{"compound": "OH-terminated α-cristobalite SiO₂(101) with 4.9 OH nm⁻² as single silanols", "system": "reaction O-InMe2* + H → O-InMe* + CH4 (ligand's removal by a hydrogen atom; following O-H* + InMe3 → O-InMe2* + CH4; the grafted In is bonded to one O and one OH of the surface), 1.63 nm² cell", "method": "transition-state theory on HSE06-D3(BJ)//r2SCAN+rVV10 with a ωB97M-V cluster correction", "remark": "not checked against measurements; a lower path may exist; an electron probably moves, or a bond changes, on adsorption; the surface has already gained unpaired spins; this method's largest rise lies between other states", "log10(k/s⁻¹) from the adsorbed state at 100 °C": 11.2, "log10(k/s⁻¹) from the adsorbed state at 200 °C": 11.4, "log10(k/s⁻¹) from the adsorbed state at 300 °C": 11.6}
{"compound": "(0001)-oriented beta-Si₃N₄ with surface concentrations of 6.0 NH₂/nm2 and 6.0 NH/nm2", "system": "reaction N-H* + Al(OiPr)3 → N-Al(OiPr)2* + iPrOH (first ligand exchange), 1.50 nm² cell", "method": "transition-state theory on HSE06-D3(BJ)//r2SCAN+rVV10 with a ωB97M-V cluster correction", "remark": "r2SCAN+rVV10 missed its lab check on barriers; the products lie above the transition state", "log10(k/s⁻¹) from the adsorbed state at 100 °C": -2.7, "log10(k/s⁻¹) from the adsorbed state at 200 °C": 0.7, "log10(k/s⁻¹) from the adsorbed state at 300 °C": 2.8, "log10(k/s⁻¹) from the adsorbed state at 400 °C": 4.4}